Simulation summary

Task: estimate the DFT (r2SCAN) result for Ag1 Ge1 Y1 (F-43m).
Answer: nearest-neighbour Ag–Ge distance 2.81 Å and nearest-neighbour Y–Ag distance 2.81 Å